Computed values

We ran PBEsol on Rh4Cu2In2BC in I4/mmm and found that its density of states within about 0.2 eV of the Fermi level is 0.326 states/eV per atom.
When BaSb in P-6m2, no. 187 is calculated with r2SCAN, the energy of formation is -1.21 eV per atom.
We ran r2SCAN on B2MgTe4 in I4/m, no. 87 and found that its shear modulus (Hill average) is 16.95 GPa, its Young's modulus (Hill average) is 42.05 GPa, its elastic constant C11 is 41.78 GPa, its elastic constant C12 is 16.35 GPa, its elastic constant C13 is 7.14 GPa and its elastic constant C33 is 113.4 GPa.
We ran PBEsol on Fe3GaMn2S8 in R-3m, no. 166 and found that its elastic constant C13 is 60.26 GPa, its elastic constant C33 is 143.7 GPa, its elastic constant C44 is 33.21 GPa, its largest spin moment on one atom is 3.444 μB, its Poisson's ratio (Hill average) is 0.318 and its longitudinal speed of sound in a polycrystal is 5.373 km/s.
We ran r2SCAN on ordered In0.5Al0.5Te in R-3m, no. 166 and found that its volume is 28.8 Å³ per atom.
When C18H12N2S2 in P-1, no. 2 is calculated with rVV10, the hole mass (harmonic mean over directions) is 1.471 m_e.
When Te2TlTm in R-3m, no. 166 is calculated with LDA+U (remark: not the ground state), the density of states within about 0.2 eV of the Fermi level is 1.104 states/eV per atom, the mean Fermi velocity is 2.222 10⁵ m/s, the spin polarisation near the Fermi level is -52.83 % and the largest spin moment on one atom is 1.227 μB.
We ran PBEsol on AuO2Rh in R-3m, no. 166 (+5.4% shear strain between [1-100] and [0001]) (remark: doubtful: two programs disagree under PBEsol) and found that its extinction coefficient at 193 nm is 1.317.
When Ga2S2Te in I41md (+1% uniaxial strain along [100]) is calculated with HSE06 (remark: doubtful: the cell may not be fully relaxed), the mean distance to the nearest neighbour is 2.351 Å, the shortest distance from Ga to its first shell of neighbours is 2.298 Å, the longest distance from Ga to its first shell of neighbours is 2.566 Å and the mean transverse strain is -0.068 %.
When ordered Mg0.5Cd0.5S in P3m1, no. 156 (+2% biaxial strain in the (10-10) plane) is calculated with PBEsol, the mean electron mass is 0.19 electron masses.
We ran r2SCAN on Au2Pb5 in R-3m, no. 166 (at 1 GPa) and found that its lattice constant a is 4.737 Å, its lattice constant c is 31.01 Å, its density is 11.82 g/cm³, its mean distance to the nearest neighbour is 2.973 Å, its shortest distance from Pb to its first shell of neighbours is 2.916 Å and its longest distance from Pb to its first shell of neighbours is 3.573 Å.
When Ag6CoNi in Cmmm, no. 65 is calculated with PET-OMat-S (machine-learned potential), the energy of formation is 0.23 eV per atom.